First-principles data

| Formula | Case | Method | Remark | IR intensity per cell with the field normal to the surface [km/mol] |
|---|---|---|---|---|
| Si(100)-(2×1), with one H on each dimer atom | band of the C-H stretch of CH3 bonded to N (one mode per cell) at the reacting site after the step Si-H* + Hf(NEtMe)4 → Si-NEtMe* + HfH(NEtMe)3, 1.2 nm² cell | rev-vdW-DF2 | not checked against measurements; the product may have lower forms | 18 |
| amorphous SiO2 slab bearing 4.1 OH per square nanometer of surface | band of the Hf-N stretch of N bonded to two C and Hf (mixed with the skeletal bend at N bonded to two C and Hf; the lower in wavenumber of 2 such; one mode per cell) at the reacting site before the step O-H* + O-Hf(C5H5)(NMe2)2* → (O)2Hf(C5H5)(NMe2)* + HNMe2 (earlier: HfCp(NMe2)3 binds at O-H and loses NMe2 as HNMe2), 1.5 nm² cell | DFT-PBEsol | not checked against measurements; one small patch, and a learned potential made the glass | 3.3 |